{"formula": "gas-phase reaction LaCp2(NMe2) → LaCp2 + NMe2", "xc": "a collision-limit estimate on CCSD(T)//PBE0-D3(BJ)", "remark": "not checked against measurements; a large T1 diagnostic", "log10 of an upper bound on the high-pressure rate constant in s⁻¹ at 200 °C": -18.2, "log10 of an upper bound on the high-pressure rate constant in s⁻¹ at 300 °C": -11.5, "log10 of an upper bound on the high-pressure rate constant in s⁻¹ at 400 °C": -6.8}
{"formula": "gas-phase reaction Cu(dmamp) → Cu + dmamp", "case": "dmamp: 1-dimethylamino-2-methyl-2-propoxo", "xc": "a collision-limit estimate on CCSD(T)//PBE0-D3(BJ)", "remark": "not checked against measurements; the program warned about an electronic state", "log10 of an upper bound on the high-pressure rate constant in s⁻¹ at 200 °C": -20.9, "log10 of an upper bound on the high-pressure rate constant in s⁻¹ at 300 °C": -14.3, "log10 of an upper bound on the high-pressure rate constant in s⁻¹ at 400 °C": -9.6}
{"formula": "gas-phase reaction HfF(OMe)3 → HfF(OMe)2 + OMe", "xc": "a collision-limit estimate on CCSD(T)//PBE0-D3(BJ)", "remark": "not checked against measurements", "log10 of an upper bound on the high-pressure rate constant in s⁻¹ at 200 °C": -36.0, "log10 of an upper bound on the high-pressure rate constant in s⁻¹ at 300 °C": -26.3, "log10 of an upper bound on the high-pressure rate constant in s⁻¹ at 400 °C": -19.4}
{"formula": "gas-phase reaction Cr(CO)5(CNMe) → Cr(CO)4(CNMe) + CO", "case": "CNMe: methyl isocyanide", "xc": "a collision-limit estimate on ωB97M-V//PBE0-D3(BJ)", "remark": "not checked against measurements", "log10 of an upper bound on the high-pressure rate constant in s⁻¹ at 200 °C": 1.1, "log10 of an upper bound on the high-pressure rate constant in s⁻¹ at 300 °C": 4.2, "log10 of an upper bound on the high-pressure rate constant in s⁻¹ at 400 °C": 6.3}
{"formula": "gas-phase reaction HfCl(OMe)3 → Hf(OMe)3 + Cl", "xc": "a collision-limit estimate on r2SCAN-D4//PBE0-D3(BJ)", "remark": "not checked against measurements", "log10 of an upper bound on the high-pressure rate constant in s⁻¹ at 200 °C": -39.1, "log10 of an upper bound on the high-pressure rate constant in s⁻¹ at 300 °C": -29.2, "log10 of an upper bound on the high-pressure rate constant in s⁻¹ at 400 °C": -22.1}
{"formula": "gas-phase reaction Ti(SiMe3)(OMe)3 → Ti(OMe)3 + SiMe3", "xc": "a collision-limit estimate on r2SCAN-D4//PBE0-D3(BJ)", "remark": "not checked against measurements", "log10 of an upper bound on the high-pressure rate constant in s⁻¹ at 200 °C": -1.8, "log10 of an upper bound on the high-pressure rate constant in s⁻¹ at 300 °C": 2.0, "log10 of an upper bound on the high-pressure rate constant in s⁻¹ at 400 °C": 4.7}
{"formula": "the gas-phase reaction PtCl2 → PtCl + Cl", "xc": "a collision-limit estimate on CCSD(T)//PBE0-D3(BJ)", "remark": "not checked against measurements; spin-orbit coupling is treated only roughly; the program warned about an electronic state", "log10 of an upper bound on the high-pressure rate constant in s⁻¹ at 200 °C": -19.6, "log10 of an upper bound on the high-pressure rate constant in s⁻¹ at 300 °C": -13.2, "log10 of an upper bound on the high-pressure rate constant in s⁻¹ at 400 °C": -8.7}
{"formula": "gas-phase reaction Fe(CO)4(PF3) → Fe(CO)3(PF3) + CO", "xc": "a collision-limit estimate on ωB97M(2)//PBE0-D3(BJ)", "remark": "not checked against measurements; far from the other functionals", "log10 of an upper bound on the high-pressure rate constant in s⁻¹ at 400 °C": -1.1}
{"formula": "gas-phase reaction [AlMe2(OAc)]2 → 2 AlMe2(OAc)", "xc": "a collision-limit estimate on ωB97M(2)//PBE0-D3(BJ)", "remark": "not checked against measurements", "log10 of an upper bound on the high-pressure rate constant in s⁻¹ at 200 °C": 6.1, "log10 of an upper bound on the high-pressure rate constant in s⁻¹ at 300 °C": 8.3, "log10 of an upper bound on the high-pressure rate constant in s⁻¹ at 400 °C": 9.8}
{"formula": "gas-phase reaction Ti(NCO)(OMe)3 → Ti(OMe)3 + NCO", "xc": "a collision-limit estimate on ωB97M(2)//PBE0-D3(BJ)", "remark": "not checked against measurements", "log10 of an upper bound on the high-pressure rate constant in s⁻¹ at 200 °C": -28.1, "log10 of an upper bound on the high-pressure rate constant in s⁻¹ at 300 °C": -19.8, "log10 of an upper bound on the high-pressure rate constant in s⁻¹ at 400 °C": -13.9}
{"formula": "the gas-phase reaction MoCl4(NCMe)2 → MoCl4(NCMe) + MeCN", "case": "NCMe: acetonitrile", "xc": "a collision-limit estimate on CCSD(T)//PBE0-D3(BJ)", "remark": "not checked against measurements", "log10 of an upper bound on the high-pressure rate constant in s⁻¹ at 200 °C": 12.8}
{"formula": "gas-phase reaction VMe4 → VMe3 + Me", "xc": "a collision-limit estimate on ωB97M(2)//PBE0-D3(BJ)", "remark": "not checked against measurements", "log10 of an upper bound on the high-pressure rate constant in s⁻¹ at 400 °C": 0.0}
{"formula": "gas-phase reaction Ni(CO)3(NCMe) → Ni(CO)2(NCMe) + CO", "case": "NCMe: acetonitrile", "xc": "a collision-limit estimate on ωB97M(2)//PBE0-D3(BJ)", "remark": "not checked against measurements", "log10 of an upper bound on the high-pressure rate constant in s⁻¹ at 200 °C": 2.9}
{"formula": "gas-phase reaction Hf(OMe)3(OiPr) → Hf(OMe)3 + OiPr", "xc": "a collision-limit estimate on ωB97M(2)//PBE0-D3(BJ)", "remark": "not checked against measurements", "log10 of an upper bound on the high-pressure rate constant in s⁻¹ at 200 °C": -34.9, "log10 of an upper bound on the high-pressure rate constant in s⁻¹ at 300 °C": -25.3, "log10 of an upper bound on the high-pressure rate constant in s⁻¹ at 400 °C": -18.5}
{"formula": "gas-phase reaction [LiMe]2 → 2 LiMe", "xc": "a collision-limit estimate on CCSD(T)//PBE0-D3(BJ)", "remark": "not checked against measurements", "log10 of an upper bound on the high-pressure rate constant in s⁻¹ at 200 °C": -4.7, "log10 of an upper bound on the high-pressure rate constant in s⁻¹ at 300 °C": -1.1, "log10 of an upper bound on the high-pressure rate constant in s⁻¹ at 400 °C": 1.4}